Simulation summary

WC predicts that Na2Li2CaP2 in R-3m has a theoretical bandgap energy of 1.27 eV.
r2SCAN gives Mg₂SnTe₂Se₂ in P2 (pressurized to 6 GPa) a theoretical bandgap energy of 0.33 eV.
HSE06 gives Ti₄V in I4/m a theoretical bandgap energy of 0.00 eV.
HSE06 gives Mg₄Zn₃O₇ in I4/mmm (-1.5% isotropic strain within the (001) plane) a theoretical bandgap energy of 3.61 eV.
HISS gives ZrFe₄Pd in F4̄3m a theoretical bandgap energy of 0.00 eV.
GW (G₀W₀@HSE06) predicts that AuAlS2 in P42/m has a theoretical bandgap energy of 4.54 eV.
HSE06 predicts that L12 Pt3Sn in Pm-3m has a theoretical bandgap energy of 0.00 eV.
r2SCANh+SOC gives LaTaO4 in I41/a (+1.2% biaxial strain in the (001) plane) a theoretical bandgap energy of 6.08 eV.
HSEsol predicts that magnesium monosulfide in P4₂/mnm has a theoretical bandgap energy of 4.36 eV.
CAM-B3LYP gives Sr₂ScAgO₄ in P4/mmm (lattice parameters set to Ba₂ScAgO₄ values) a theoretical bandgap energy of 6.33 eV.
HSE06 gives Sn₂TaSe₄Te₂ in C2/m a theoretical bandgap energy of 0.00 eV.
HSE06 predicts that rhombohedral tetraaluminium tricarbide in R3̄m (uniaxial [112̄0] strain of +3%, laterally clamped) has a theoretical bandgap energy of 1.83 eV. Experiment gives unstrained Al4C3 (R-3m) a band gap of 2.0 eV (approximate value).
LDA (VWN) gives Cu3Au-type MnNi₃ (-2% axial strain in the [110] direction) a theoretical bandgap energy of 0.00 eV. When unstrained MnNi3 (ordered fcc, Pm-3m) is measured, the band gap is 0 eV (metallic, no gap).
HSE06 gives VWC in P31m (on the lattice of TiWC) a theoretical bandgap energy of 0.00 eV.
HSE06 predicts that Tl2SrSnTe4 in I-42m has a theoretical bandgap energy of 1.11 eV.
r2SCAN+SOC gives Nb2V3Al in R-3m (+2.4% biaxial strain in the (11-20) plane) a theoretical bandgap energy of 0.00 eV.
r2SCAN+SOC gives Sn₂ZnN in P6₃/mmc (lattice parameters set to Ti₂ZnN values) a theoretical bandgap energy of 0.00 eV.
PBEsol predicts that TiRuTe in F-43m (on the lattice of ZrRuTe) has a theoretical bandgap energy of 0.67 eV.
HSE06 predicts that rock salt cadmium monosulfide in Fm3̄m (+3% axial strain in the [001] direction) has a theoretical bandgap energy of 1.07 eV. Experiment gives unstrained CdS (P63mc) a band gap of 2.42 eV (bulk).
BLYP predicts that Sr₄SnTe₅ in I4/mmm has a theoretical bandgap energy of 0.97 eV.
r2SCAN predicts that A15 Mo₃Ir (+1% axial strain in the [111] direction) has a theoretical bandgap energy of 0.00 eV. Measurements on unstrained Mo3Ir (Pm-3n) find a band gap of 0 eV (a metal, no gap).
r2SCAN gives In₂SbAlAs₄ in R3m a theoretical bandgap energy of 0.00 eV.
HSE06 predicts that Mg₄TaVAs₆ in Cm has a theoretical bandgap energy of 0.90 eV.
GW (G₀W₀@HSE06) gives Li₂NaTaS₄ in P4̄2m (+1.5% isotropic strain within the (001) plane) a theoretical bandgap energy of 5.99 eV.